r2SCAN + spin-orbit coupling + Boltzmann transport with a constant mean free path gives Pd$_{5}$AgP (P4/mmm) (r2SCAN-relaxed structure) (remark: the same calculation in r2SCAN missed its lab check) a 1/(e·abs(mean R$_{H}$)) at 295 K of 3.48 ×10²² cm⁻³ and a Hall mobility μ$_{H}$ at 295 K per nanometer of mean free path of 1.36 cm2/V·s.
HSE predicts that O on N's site next to a vacancy of Al in wurtzite AlN (P63mc) (charge 0, spin 1, about Cs symmetry, nucleus: Al with 4 N at 1.88 to 1.89 Å, 1.88 Å from the atom with the most spin, mean of 2 alike) (remark: the isotropic part lacks core polarization) has a smallest-magnitude principal value of the ²⁷Al hyperfine tensor of -10.3 MHz, an intermediate-magnitude principal component of A(²⁷Al) of -12.5 MHz and a ²⁷Al principal hyperfine constant A$_{ii}$ (largest in magnitude) of -12.9 MHz.
r2SCAN with HSE06 band edges gives C on Sn's site in rutile SnO2 (P42/mnm) (with the pure elements as reservoirs) (remark: not checked against measurements) an energy of defect formation with the Fermi level at the gap centre of 5.77 eV and a thermodynamically stable charge state at E$_{F}$ = E$_{VBM}$ + E$_{g}$/2 of 0.00 e.
r²SCAN predicts that an H atom (neighbours Ga at 1.69 Å (which has 4 O), Ga at 1.85 Å (4 O); nearest O at 2.60 and 2.79 Å) at an O vacancy holding two H (charge +2; as one H on metal and a hydroxyl; the missing O was bonded to 2 Ga and 1 Zn; nearest metals Ga at 1.9 Å, Ga at 1.9 Å, Zn at 2.6 Å, In at 3.6 Å and Ga at 3.8 Å) in underdense amorphous InGaZnO$_{4}$ of density 5.24 g/cm³ (remark: such values missed their lab check, which had only other elements; a learned potential made the glass) has a ²H quadrupolar coupling constant (C_Q) of 0.073 MHz and an EFG asymmetry parameter η of 0.10.
rev-vdW-DF2//r2SCAN+rVV10 gives the reaction O-[C4H12NSi]* + TiCl4 → O-TiCl3* + [C4H12NSi]Cl at a full inhibitor layer of bis(dimethylamino)dimethylsilane (bound by SiMe2(NMe2)2 + H* → SiC4H12N* + C2H7N; 2.1 per nm²), less one molecule per cell, on a-SiO$_{2}$ with a surface OH coverage of 4.1 per nm² (simulation cell cross-section 1.45 nm²) (remark: not checked against measurements; one patch of a glass that a learned potential made; the reference layer relaxed to a lower form; the slab has a lower form) an E$_{TS}$ − E(separated reactants) of 1.35 eV, an E$_{TS}$ − E$_{IS}$, with the adsorbed state as initial state (IS) of 1.62 eV, a ΔE, separated reactants → adsorbed products of 0.15 eV and a reaction energy from the separated reactants to the separated products of 0.43 eV.
r2SCAN+rVV10 gives a wurtzite ZnO (10$\bar{1}$0) slab model (space group P63mc, 6 cation layers, no substrate) (biaxial strain ε = -2%, bare surfaces) (remark: not checked against measurements) a bond length averaged over cation layer 1 as counted from each of the two surfaces of 1.917 angstrom, a bond length averaged over cation layer 2 as counted from each of the two surfaces of 1.960 angstrom and a bond length averaged over cation layer 3 as counted from each of the two surfaces of 1.960 angstrom.
HSE gives an interstitial Mo atom (Mo$_\text{i}$) in zinc-blende ZnTe (remark: a lower state may be missing; a charge may not be stable; this method missed its lab check) a most positive stable charge of 3 e.
PBE0-D4//rev-vdW-DF2 predicts that solid C4H11ClGe (SMILES [CH3][Ge]([CH3])([CH3])[CH2]Cl) (molecular crystal, space group Pna21, 4 formula units per primitive cell, hypothetical packing copied from the Si analogue) (remark: the same calculation in rev-vdW-DF2 missed its lab check on differences between like compounds) has an E$_{sub}$ (no ZPE or thermal corrections) of 56.8 kJ mol⁻¹, a ΔH$_{sub}$(298 K) of 51.7 kJ mol⁻¹ and a static sublimation energy (D4 dispersion term only) of 56.0 kJ mol⁻¹.
HSE06 on r2SCAN geometries gives an O atom (bonded to 1 In, 2 Ga and 1 Zn; 2.69 Å from the defect) at interstitial H (charge -1; as H on metal; nearest metals Zn at 1.6 Å, Ga at 1.8 Å, Ga at 2.7 Å, Ga at 3.4 Å and Ga at 3.4 Å) in a-In–Ga–Zn–O with cation ratio In:Ga:Zn = 1:4:1 (remark: such values missed their lab check; a learned potential made the glass; usually not the lowest form at this charge; the sign means little, as η is near 1) a C_Q (e²qQ/h) of ¹⁷O of 4.33 MHz.
harmonic transition-state theory on RPBE//rev-vdW-DF2 predicts that the reaction O2* → 2 O* on Rh(111) precovered with 1.9 (Cp) per nm² (1.57 nm² cell) has a decadic logarithm of the forward rate coefficient in s⁻¹ at 200 °C of 12.1, a decadic logarithm of the forward rate coefficient in s⁻¹ at 300 °C of 12.3, a decadic logarithm of the forward rate coefficient in s⁻¹ at 400 °C of 12.4 and a log10 of the backward rate constant in site⁻¹ s⁻¹ at 300 °C and unit coverages of -8.1.
harmonic transition-state theory on r2SCAN+rVV10//rev-vdW-DF2 predicts that Cl atom transfer from adsorbed SiClF to the Si-terminated Mo$_{5}$Si$_{3}$(110) surface, leaving SiF* (remark: the same calculation in rev-vdW-DF2 missed its lab check on barriers) has a decadic logarithm of the forward rate coefficient in s⁻¹ at 200 °C of 2.7, a decadic logarithm of the forward rate coefficient in s⁻¹ at 300 °C of 4.4, a decadic logarithm of the forward rate coefficient in s⁻¹ at 400 °C of 5.6 and a log10 of the backward rate constant in site⁻¹ s⁻¹ at 300 °C and unit coverages of 2.4.
GGA-PBEsol predicts that polar orthorhombic ZrO$_{2}$ (space group 29) with cation-site Ba at 3.12% and compensating O vacancies on 1.56% of the O sublattice (single-domain (111) epitaxial film at +1% in-plane biaxial strain, single Zr$_{31}$BaO$_{63}$ SQS, 1 ∥ long axis, 3 ∥ polarization defined relative to the fluorite phase) (remark: not checked against measurements) has an elastic constant C$_{11}$ of 317 GPa, an elastic constant C$_{22}$ of 335 GPa, an elastic constant C$_{33}$ of 339 GPa, an elastic constant C$_{23}$ of 111 GPa, an elastic constant C$_{13}$ of 95 GPa and an elastic constant C$_{12}$ of 119 GPa.